Calculations on KHBrI (space group Pm, #6) with LDA yield a ΔE_f of -1.12 eV atom⁻¹.
With r2SCAN, we obtain for TiNb₂RuN₂ (space group Imm2, #44) a ΔE_f of -0.84 eV atom⁻¹.
With HSE06, we obtain for Cu₂InAlS₄ (space group I-42m, #121) a ΔE_f of -0.81 eV atom⁻¹.
With SevenNet-l3i5 (machine-learned potential), we obtain for NbZrN (space group P4/nmm, #129) a ΔE_f of -0.85 eV atom⁻¹.